- SnSiSe4 in I-4, (110) surface: r2SCAN+rVV10 E_vac − E_VBM 5.78 eV